BaAu₃Si (space group I4mm), Zn(Au) (9-fold site), site fraction 1/15 by r2SCAN => density of states within about 0.4 eV of the Fermi level 0.384 states/eV per atom
Pt₅ZnAs (space group P4/mmm), P(As), site fraction 1/4 by PBEsol => density of states within about 0.4 eV of the Fermi level 0.463 states/eV per atom
CuCoGaO₄ (space group Imma), Ge(Co), site fraction 1/4 by WC (remark: not the ground state) => density of states within about 0.4 eV of the Fermi level 0.570 states/eV per atom, spin polarisation near the Fermi level -4.31 %, net spin moment of the cell 8.691 μB, largest spin moment on one atom 2.637 μB
Mg₂Pt₉Sb (space group P4/mmm) by optPBE-vdW => density of states within about 0.4 eV of the Fermi level 0.656 states/eV per atom
HfZr₂NbN₄ (space group I-4m2), neutral V(Hf), 32-atom simulation cell by r2SCAN (remark: doubtful) => density of states within about 0.4 eV of the Fermi level 0.308 states/eV per atom
La₆In₂C (space group Fm-3m) by HISS => density of states within about 0.4 eV of the Fermi level 0.730 states/eV per atom
SrLaIr (space group P3m1), Y substituting for La, 1 in 9 by mBEEF => density of states within about 0.4 eV of the Fermi level 0.493 states/eV per atom
VCr2Mn (space group I4/mmm), Cd substituting for Mn, 1 in 8 by r2SCAN => density of states within about 0.4 eV of the Fermi level 0.704 states/eV per atom
Zr₂Ti₄CrN₇ (space group I4/mmm) by optB88-vdW (remark: not the ground state) => density of states within about 0.4 eV of the Fermi level 0.421 states/eV per atom, spin polarisation near the Fermi level -2.53 %, largest spin moment on one atom 2.252 μB
Y₂ZnAl (space group Fm-3m), neutral V(Y), 32-atom simulation cell by PBEsol => density of states within about 0.4 eV of the Fermi level 0.718 states/eV per atom
Pd₂B (space group Pnnm), Al(Pd), site fraction 1/16 by r2SCAN => density of states within about 0.4 eV of the Fermi level 0.228 states/eV per atom
NbSnS₃Se (space group P3m1), Bi(Sn) (next to 6 S), site fraction 1/6 by rVV10 => density of states within about 0.4 eV of the Fermi level 0.471 states/eV per atom